DFT results

Within DFT-PBEsol, Mn2IrZn2PtAl2 [P-4m2] is found to have a volume of 13.7 Å³ per atom.